First-principles data

* AlAuCuInTe4 (I-4), biaxially strained by -1.6% in the (110) plane: HISS volume 29 Å³/atom
* Al2Ga3P4Sb (Imm2), biaxially strained by +3% in the (001) plane: MN15 calculated smallest direct gap 2.737 eV
* Ge2N2O (Cmc21): GGA-PBEsol (remark: without LO-TO splitting) highest zone-center phonon frequency 882 cm-1
* Nb4SSe6Te (Cm): rev-vdW-DF2 calculated band gap 0.0 eV
* AsAu3S4 (I-42m): PET-OMAD-S (machine-learned potential) lowest optical phonon at the zone centre (negative if imaginary) -30.69 cm⁻¹
* GaZn2Zr (P63/mmc): PET-MAD-S 1.6 (machine-learned potential) formation energy -0.2 eV/atom
* Al3Rh2 (P-3m1): HSE06 hybrid DFT density of states within about 0.2 eV of the Fermi level 0.460 states/eV per atom
* Hg2MgTe5Zn2 (R3m): GGA-PBEsol formation energy -0.4 eV/atom
* BiCa2I (R-3m): MACE-MPA-0 (machine-learned potential) volume 37 Å³/atom
* AgBr5ClCs2Pb (I4mm): HSE03 calculated band gap 0.0 eV
* BeHgGe2As4 (P1): SOGGA11 (remark: doubtful: it includes the strain energy of another functional's geometry) energy relative to the I-42m order 8.064 meV/atom
* AgAlCo3 (R3m): r2SCAN meta-GGA density of states within about 0.2 eV of the Fermi level 0.554 states/eV per atom, spin polarisation near the Fermi level -48.64 %, largest spin moment on one atom 1.956 μB